Calculated properties

r2SCAN+rVV10 run on clean W(110), W atom (in Cl4W; bonded to 4 Cl, and to 4 W of the surface) of reacted WCl6 (split into Cl4W (on W) and 2 × Cl (on W)), coverage 0.88 per nm² (remark: other products may be lower) finished: length of the shortest tungsten–chlorine bond = 2.38 Å, d_max(W–Cl) = 2.59 Å, shortest bond length W-W (to the surface) = 2.57 Å, longest bond length W-W (to the surface) = 3.05 Å, height along the surface normal, measured from the adsorbate-free slab's topmost heavy atom = 2.1 Å
HSE06 on r2SCAN+rVV10 geometries run on ZB GaN containing 4.17% magnesium and 4.17% germanium (cation basis), stress-free, one quasi-random Ga44Mg2Ge2N48 cell (remark: not checked against measurements) finished: energy relative to the wurtzite-type (B4) structure = 27.5 meV per formula unit
rev-vdW-DF2 run on clean Ir(111), band of the C-C stretch of CH bonded to two C and Pt (mixed with the bend of CH bonded to two C and Pt; the 3rd highest in wavenumber of 3 such; one mode per cell) at the reacting site after the step Pt(MeCp)Me3 → C9H15Pt* + H* (Pt(MeCp)Me3 dissociates at a C-H bond of the ring's methyl), 1.0 nm² cell (remark: the product may have lower forms) finished: mean length of the bonds involved in the stretch = 1.469 Å
DD-r2SCAN run on monoclinic ZrO2 (P21/c), Sb on Zr's site, net spin 1 μB at charge 0 and 0 μB at charge -1 (remark: one charge is never the lowest (negative U); such barriers missed their lab check, and real ones can be far lower) finished: electron capture barrier Eb (classical, CCD, initial charge state q = 0) = 0.59 eV, nonradiative electron capture barrier in the Marcus approximation, charge state 0 before capture = 0.50 eV
r2SCAN meta-GGA run on amorphous indium gallium zinc oxide with an atomic ratio of In:Ga:Zn = 2:1:2, Zn atom (bonded to 5 O; to 4 O without the defect; 3.79 Å from the defect) at an O vacancy (charge 0; the missing O was bonded to 1 Ga and 3 Zn; nearest metals Zn at 1.2 Å, Ga at 1.9 Å, Zn at 2.3 Å, Zn at 2.6 Å and Zn at 3.6 Å) (remark: such values missed their lab check; a learned potential made the glass) finished: ⁶⁷Zn C_Q = 20.6 MHz, quadrupole asymmetry parameter η = 0.51
r2SCAN+rVV10 run on substrate-free Hf₀.₅Zr₀.₅O₂ film 6 cation layers thick, cut parallel to the (100) plane of the antipolar Pbca crystal, indexed on a 10.0 × 5.2 × 5.1 Å cell, Hf and Zr in alternate planes, with 2 HF taken up on each face per 27 Å² cell (remark: not checked against measurements) finished: separation of cation layers 1 and 2 (layer 1 outermost, mean of the two faces) = 2.311 Å, separation of cation layers 2 and 3 (layer 1 outermost, mean of the two faces) = 2.697 Å, separation of cation layers 3 and 4 (layer 1 outermost, mean of the two faces) = 2.314 Å
ωB97M-V/SMD//B3LYP-D4 run on aqueous oxidation of the Si-As bond of SiH2(OH)-AsH2 (a cluster model of arsenic-doped silicon) by H2SO5, 3 further explicit waters, etchant at 1 mol/L, its parts already together, multistep oxidation (remark: this method missed its lab check; B3LYP-D4 and ωB97M-V disagree, so the saddle may be misplaced) finished: ΔE‡_elec(gas) contribution to ΔG‡ (25 °C) = -13.2 kJ/mol, continuum solvation correction ΔΔG_solv to the free-energy barrier at 25 °C = 52.3 kJ/mol, zero-point correction to the Gibbs free energy barrier at 25 °C = 0.0 kJ/mol, finite-temperature enthalpy correction to the Gibbs free energy barrier (without ZPVE) at 25 °C = 1.3 kJ/mol, entropy correction (-TΔS) to the Gibbs activation energy at 25 °C = 48.9 kJ/mol
HSE06 on r2SCAN geometries run on Ga₂O₃ in the amorphous state, Ga atom (bonded to 4 O; 3.59 Å from the defect) at an O vacancy (charge +2; the missing O was bonded to 3 Ga; nearest metals Ga at 2.4 Å, Ga at 2.7 Å, Ga at 2.8 Å, Ga at 3.0 Å and Ga at 3.0 Å) (remark: such values missed their lab check; a learned potential made the glass) finished: gallium-71 quadrupolar coupling C_Q = -6.4 MHz
r2SCAN with a full core hole run on InGaZnO₄ (amorphous, quench rate = 3 K/ps), O atom (of a hydroxyl; neighbours Zn at 2.01 Å (which has 4 O), In at 2.28 Å (6 O), In at 2.30 Å (5 O); H at 0.987 Å; 0.99 Å from the defect) at interstitial H (charge +1; as a hydroxyl; nearest metals Zn at 2.4 Å, In at 2.6 Å, In at 2.7 Å, Zn at 2.9 Å and Zn at 3.0 Å), 1 eV broadening, energy scale calibrated to ZnO's measured peak (remark: not checked against measurements; a learned potential made the glass) finished: O K-edge absorption cross section at the 1st of 3 peaks = 1.03 Mb, peak absorption cross section at the oxygen K edge (2nd peak out of 3) = 1.22 Mb, O K-edge XANES peak cross-section (peak 3 of 3) = 0.39 Mb
TASK run on Ge_Ga-H complex near the a-HfO₂/a-InGaZnO₄ interface, 2.9 Å into the amorphous InGaZnO4 from interface 1 (remark: one site in one model; a metastable level in HSE06; the glass itself may hold the carrier; includes a wider rearrangement of the stack; the same calculation in HSE06 missed its lab check) finished: thermodynamic charge-state transition energy (+1/0) measured from the valence band top of amorphous InGaZnO₄ = 1.77 eV
HSE06 hybrid DFT run on N on O's site near the interface of amorphous SiO2 on amorphous InGaZnO4, 2.5 Å into the amorphous InGaZnO4 from interface 1, at a site bonded to 1 Ga + 1 In + 1 Zn (remark: one site in one model) finished: net spin magnetic moment in charge state +3 = 2 μB, shortest interatomic distance from the N atom to a bonded neighbour, O, charge state +3 = 1.231 Å, IAO charge of the N atom, charge state +3 = -0.24 e, max. Hirshfeld spin per atom (N, q = +3) = 1.01 μB
r2SCAN on HSE06 geometries run on AlN (aluminium nitride), Zr replacing Al complexed with Y replacing Al, charge -1, spin 1, about Cs symmetry, nucleus: Y with 5 N at 2.18 to 2.87 Å, part of the defect, 2.89 Å from the atom with the most spin (remark: sensitive to the k-mesh) finished: net unpaired spin inside the atomic Voronoi polyhedron = 0.338 electrons
binary-encounter-Bethe (BEB) theory on G0W0 levels//ωB97X-D3(BJ) run on gaseous InMe2(OSiMe3), name: dimethyl(trimethylsiloxo)indium (remark: not checked against measurements) finished: total electron-impact ionization cross section at 70 eV = 25.9 Å², total electron-impact ionization cross section at 100 eV = 25.2 Å², total electron-impact ionization cross section at 200 eV = 20.0 Å², total electron-impact ionization cross section at 500 eV = 11.9 Å², total electron-impact ionization cross section at 1000 eV = 7.22 Å²
r2SCAN + harmonic transition-state theory run on an O vacancy near the interface of Al2O3 on cation-terminated In0.5Ga0.5As(001), 0.0 Å into the amorphous Al2O3 from interface 2, the lower cation-terminated (001) face of In0.5Ga0.5As against Al2O3, total charge +1, reaction: H in the O vacancy → the vacancy + H on a nearby anion (remark: one path at one site in one model; the products have a lower arrangement; only H's modes are counted; no tunnelling; not checked against measurements) finished: kinetic isotope effect on the reverse rate constant, kH/kD, at 125 °C = 5.0, kinetic isotope effect on the reverse rate constant, kH/kD, at 400 °C = 2.7
rev-vdW-DF2 run on the transition state for diffusion of N into the Si-terminated tetragonal WSi2(112) surface, the most weakly bound atom of an adsorbed layer of 4.8 N atoms/nm² (4 per cell), with the others left on the surface, between its most stable site up to 2.15 Å deep and that 2.15 to 4.3 Å deep finished: maximum displacement of a substrate atom due to all N atoms in the supercell = 0.33 Å, host-lattice strain energy per cell due to all N atoms = 2.17 eV
PBEsol on HSE06 geometries run on Si2N2O (Cmc21), F on O's site next to O on N's site, charge +1, spin 1/2, about C1 symmetry, nucleus: O with 2 Si at 1.60 to 1.63 Å, 3.78 Å from the atom with the most spin (remark: this charge is never the stable one) finished: isotropic hyperfine parameter a for ¹⁷O = -7.09 MHz, anisotropic part b of the ¹⁷O hyperfine interaction (A∥ = a_iso + 2b) = -0.58 MHz, ¹⁷O quadrupolar coupling constant CQ = -4.89 MHz, net unpaired spin inside the atomic Voronoi polyhedron = 0.004 electrons
HSE06 ΔSCF on r2SCAN geometries run on zinc-blende ZnS, S monovacancy complexed with Na replacing Zn, charge -1, atom: Na with 3 S at 2.63 Å and 3 Zn at 3.15 to 3.16 Å, part of the defect (remark: such values missed their lab check, which had only other elements) finished: Na 1s XPS chemical shift vs. Na on the Zn site (q = -1) = 0.83 eV
rev-vdW-DF2 run on C₂H₆ on Al-terminated Ni₂Al₃(10-11) (remark: this method missed its lab check on binding energies) finished: adsorption Gibbs free energy ΔG_ads(T, p) at T = 200 °C and p = 10 Pa, harmonic approximation = 0.70 eV, adsorption Gibbs free energy ΔG_ads(T, p) at T = 300 °C and p = 10 Pa, harmonic approximation = 0.88 eV, adsorption Gibbs free energy ΔG_ads(T, p) at T = 400 °C and p = 10 Pa, harmonic approximation = 1.05 eV
RPBE + transition-state theory with a kT/h prefactor run on oxygen vacancy near the a-La₂O₃/a-SiO₂ interface, 1.2 Å into the amorphous SiO2 from interface 1, total charge 0, reaction: Si-Si + HF → Si-F + H-Si (remark: one path at one site in one model; may include a change elsewhere in the stack; not checked against measurements) finished: log10(kf/s⁻¹) with zero-point energy correction at 125 °C = -3.4, log10(kf/s⁻¹) with zero-point energy correction at 400 °C = 3.5
harmonic transition-state theory on optB88-vdW//rev-vdW-DF2 run on reaction CH2C(CH2)NC* → CH2CCH2* + CN* on Ni-terminated δ-Ni2Si(100) (axes b < a < c) precovered with 7.6 Si per nm², 1.05 nm² cell (remark: the same calculation in rev-vdW-DF2 missed its lab check on clean surfaces' barriers; the barrier may be too high, as the path starts above the reactants' lowest state) finished: log10 of the forward rate constant in s⁻¹ at 200 °C = 0.3, log10 of the forward rate constant in s⁻¹ at 300 °C = 2.7, log10 of the forward rate constant in s⁻¹ at 400 °C = 4.3, log10 of the site-normalized backward rate constant in s⁻¹ at unit coverages, 300 °C = 4.0
PBEsol on r2SCAN+rVV10 geometries run on short-circuited Al/BaTiO₃/Al heterostructure (tetragonal P4mm film, all layers (001)-oriented), 16 cation planes thick, ending in TiO2 below and BaO above, fcc Al strained to fit the film, started as one domain, polarized toward the top interface, polarity named as it started (remark: the same calculation in HSE06 missed its lab check; the film split into two opposed domains, so its polarization and field are only means; an electrode reconstructed; carriers spilled into the film in r2SCAN+rVV10, so barriers and fields reflect a pinned band edge, not the interface; rough, as the potential in the film isn't linear) finished: n-type Schottky barrier with polarisation pointing away from the interface = -0.22 eV, electron barrier height for polarization directed toward the interface = -0.61 eV, hole Schottky barrier height with polarization pointing away from the interface = 1.97 eV, EF − EV at the interface that the polarisation points towards = 2.35 eV
r2SCAN meta-GGA run on amorphous Ga-Zn-O with Ga:Zn = 1:2, Ga atom (bonded to 4 O; 3.73 Å from the defect) at interstitial H (charge +1; as a hydroxyl; nearest metals Ga at 2.5 Å, Zn at 2.6 Å, Zn at 2.7 Å, Ga at 2.8 Å and Zn at 3.0 Å) (remark: not checked against measurements; a learned potential made the glass; includes a lasting rearrangement of the glass; without the cell's charged background, about 0.2 eV higher per unit of positive charge; with the core hole its sign may differ) finished: Ga 1s BE shift (initial state only) vs. mean Ga BE of the defect-free film = 0.26 eV, change in the atom's initial-state Ga 1s binding energy on introducing the defect = -0.09 eV
DD-r2SCAN run on Si (elemental silicon), Te substitutional complexed with a Ge substitutional, net spin 0 μB at charge +2 and 1 μB at charge +1 finished: (2+/+) defect level above the top of the valence band = 0.69 eV, (2+/+) defect level below the bottom of the conduction band = 0.46 eV
RPBE//r2SCAN+rVV10 run on F/Au(111) with 4.6 F atoms nm⁻² adsorbed on the originally clean surface, 0.87 nm² cell (remark: r2SCAN+rVV10 missed its lab check on level shifts) finished: E_vac − EF = 6.21 eV, modification-induced work function change, ΔΦ = 1.22 eV
transition-state theory on RPBE-D3(0) on r2SCAN+rVV10 geometries run on one S atom on free-standing monolayer h-BN with a four-atom hole (one N and its three neighbours) whose 6 rim atoms are replaced by O (remark: not checked against measurements; a lower path may be missing; the atom probably desorbs more easily than it passes; rough, by a factor of ten or more; no tunnelling) finished: log10 of the rate constant in s⁻¹ for crossing the barrier through the sheet from the landing site at 25 °C = -11.0, log10 of the rate constant in s⁻¹ for crossing the barrier through the sheet from the landing site at 400 °C = 1.2
r2SCAN meta-GGA run on ScAl (Pm-3m), Co migration by the vacancy mechanism, on Sc's site, paired with a vacancy of Sc (remark: not checked against measurements; the whole cell distorts, so it may depend on the cell's size; may not be converged with the cell's size) finished: solute–vacancy binding energy (positive = attractive) = 0.11 eV
r2SCAN meta-GGA run on amorphous indium gallium zinc oxide with an atomic ratio of In:Ga:Zn = 1:1:2, Zn atom (bonded to 4 O; 2.48 Å from the defect) at interstitial H (charge -1; as H on metal; nearest metals Zn at 1.8 Å, Zn at 1.8 Å, Zn at 2.5 Å, Zn at 2.7 Å and In at 3.0 Å) (remark: not checked against measurements; a learned potential made the glass; usually not the lowest form at this charge; without the cell's charged background, about 0.2 eV higher per unit of positive charge; with the core hole its sign may differ) finished: Zn 1s BE shift (initial state only) vs. mean Zn BE of the defect-free film = -0.02 eV, change in the atom's initial-state Zn 1s binding energy on introducing the defect = -0.15 eV
r2SCAN on HSE06 geometries run on monoclinic hafnium dioxide, Zr replacing Hf complexed with C replacing O, charge -1, spin 1/2, on the O site with 4 Hf at a mean 2.20 Å, about C1 symmetry, nucleus: Hf with 6 O at 2.08 to 2.24 Å and 1 C at 2.21 Å, 2.21 Å from the atom with the most spin (remark: this charge is never the stable one; the isotropic part lacks core polarization) finished: ¹⁷⁷Hf isotropic hyperfine parameter a_iso = -25.2 MHz, ¹⁷⁷Hf dipolar HFC A_dip (A∥ = A_iso + 2A_dip) = -0.89 MHz
r2SCAN meta-GGA run on cubic yttrium(III) oxide, Sb diffusing interstitially, path: the lowest for long-range travel, charge -1 (remark: a rival form or path lies close; not checked against measurements) finished: lowest principal value of the elastic dipole difference, saddle point minus orientation-averaged ground state (positive = expansive) = -15.1 eV, intermediate principal component of the activation elastic dipole, saddle point minus orientation-averaged ground state (positive if it expands the crystal) = -1.9 eV, max. principal value of the migration dipole tensor, transition state minus orientational average of the ground state (> 0 for expansion) = 11.6 eV
r2SCAN meta-GGA run on BaSnO₃ (barium metastannate) (Pm-3m), cubic perovskite structure, in tension along [100], other stresses relaxed (remark: past the first instability in r2SCAN) finished: stored elastic energy at 22.5% elongation = 274.8 meV per atom, stored elastic energy at 25% elongation = 316.3 meV per atom, stored elastic energy at 27.5% elongation = 357.2 meV per atom, stored elastic energy at 30% elongation = 397.1 meV per atom
HSE06 on r2SCAN geometries run on hexagonal AlN (P63mc) with Te substituting for 6.25% of the N atoms (3.0×10²¹ cm⁻³), periodic array of neutral dopants, at the undoped r2SCAN lattice, no spin-orbit coupling (remark: not checked against measurements; the structure may be peculiar to so small a cell; the conduction band edge is ill-defined) finished: shift upon doping of the lowest component of the split minority-spin CBM = -0.899 eV, spectral weight of the lowest level of the split conduction band edge (minority spin) = 38 %, shift due to doping of the second-lowest minority-spin level arising from the splitting of the conduction band minimum (CBM) = 0.585 eV, minority-spin spectral weight of the second-lowest level of the split conduction band edge = 42 %
HSE06 on r2SCAN geometries run on amorphous indium gallium zinc oxide with an atomic ratio of In:Ga:Zn = 5:1:6, O atom (bonded to 2 In, 1 Ga and 1 Zn; 3.37 Å from the defect) at an O vacancy with one H 2.6 Å away (charge -1; as H on metal; the missing O was bonded to 2 In and 2 Zn; the metals nearest to the vacant site are In at 1.6 Å, In at 1.9 Å, Zn at 2.6 Å, Zn at 2.7 Å and Zn at 2.9 Å) (remark: such values missed their lab check; a learned potential made the glass; it may ionize in a larger cell; metals trap two of the electrons, and in HSE06 such forms are almost never as stable as charge +1) finished: electric quadrupole coupling constant C_Q of the O-17 nucleus = 3.68 MHz